Simulation summary

| formula | symmetry | functional | energy of mixing ΔE_mix (reference states: W2V2S5Te3 and W2Ti2S5Te3, both in space group Cm) [meV/atom] |
|---|---|---|---|
| W2TiVS5Te3 | Cm | r2SCAN+D3(BJ) | 3.658 |